Computed values

CsKPt2O4 (Pm), Rb substituting for Cs, 1 in 4 by BEEF-vdW → density of states within about 0.4 eV of the Fermi energy 0.561 states/eV per atom
Sc2Se (P-3m1), neutral H interstitial, 27-atom cell by DFT-HSE06 → density of states within about 0.4 eV of the Fermi energy 0.789 states/eV per atom
VMn3Se6 (R3) by DFT-r2SCAN (remark: not the ground state) → density of states within about 0.4 eV of the Fermi energy 0.387 states/eV per atom, degree of spin polarisation around E_F 99.26 %, maximum atom-resolved spin moment 4.094 μ_B
A15 Mo3Si (Pm-3n) by r2SCAN+D3(BJ)-ATM → density of states within about 0.4 eV of the Fermi energy 0.459 states/eV per atom
PtAu15 (P-6m2), neutral vacant Au site (site 4 of 5), 32 atoms/cell by DFT-PBEsol → density of states within about 0.4 eV of the Fermi energy 0.324 states/eV per atom
Ca2Pt3PdGe4 (P-4m2), neutral Pd antisite on the Pt site (4-fold site), 30 atoms/cell by rev-vdW-DF2 → density of states within about 0.4 eV of the Fermi energy 0.481 states/eV per atom
PtPd3Bi8 (R-3), Cd-for-Bi substitution (next to 1 Bi and 3 Pd), 1 in every 16 substituted by v2-sregTM → density of states within about 0.4 eV of the Fermi energy 0.475 states/eV per atom
Sc3Bi2Se (C2/m), Mo-for-Bi substitution (site 2 of 3), 1 in every 12 substituted by DFT-r2SCAN → density of states within about 0.4 eV of the Fermi energy 0.323 states/eV per atom
V6RhPt (Pm-3) by DFT-HSE06 → density of states within about 0.4 eV of the Fermi energy 0.733 states/eV per atom
fluorite-type cobalt disilicide (Fm-3m), Cr-for-Si substitution, 1 in every 16 substituted by DFT-PBEsol → density of states within about 0.4 eV of the Fermi energy 0.380 states/eV per atom
MgAuSb (I-4m2), neutral vacant Au site, biaxially strained by -2% in the (001) plane, cell of 24 atoms by HSE12 → density of states within about 0.4 eV of the Fermi energy 0.110 states/eV per atom
Ni6Cu7Al (Amm2), Zn substituting for Ni (site 1 of 6), 16.7% Zn by DFT-PBEsol → density of states within about 0.4 eV of the Fermi energy 0.848 states/eV per atom, total magnetization of the cell 0.000 μ_B, maximum atom-resolved spin moment 0.000 μ_B